DFT results

With r²SCAN, we obtain for MgZnSn2 [P4/mmm, tetragonal] a mean Bader atomic volume of magnesium of 7.3 Å^3, a mean Bader atomic volume of zinc of 19.8 Å^3 and a mean Bader atomic volume of tin of 30.8 Å^3.